Computed values

compound  symmetry  case  method  electron affinity χ [eV]
SrZrO3  Pnma  (100) surface, 8.7 Å film  PBEsol  2.34
ZnSiCS  -  film, in (11-20) orientation,, about 8 Å thick (on the ordered crystal's own axes), with Te for the outermost S  vdW-DF  3.73